Ti3In (space group Fm-3m), neutral In vacancy, 32-atom cell | BEEF-vdW | density of states within about 0.4 eV of the Fermi energy: 1.328 states/eV per atom | spin polarisation in the vicinity of the Fermi level: 1.27 % | cell spin magnetic moment: 14.34 Bohr magnetons | maximum local spin moment: 1.371 Bohr magnetons
Nb<sub>2</sub>Sn<sub>4</sub>S<sub>6</sub>Se<sub>5</sub>Cl (space group Cm), two dopants in close proximity | r²SCAN (remark: doubtful: the average over energy may be far from the value at the Fermi level itself, and can even change the other way) | density of states within about 0.4 eV of the Fermi energy: 0.161 states/eV per atom
VNiP (space group P-62m), neutral vacancy on the vanadium sublattice (v<sub>V</sub>), 27 atoms/cell | HSE | density of states within about 0.4 eV of the Fermi energy: 0.445 states/eV per atom
Sc<sub>2</sub>ZnAl<sub>3</sub> (space group R-3m), Hf substitutional on Sc (Hf<sub>Sc</sub>), site fraction 1/8 | r2SCAN+SOC | density of states within about 0.4 eV of the Fermi energy: 0.609 states/eV per atom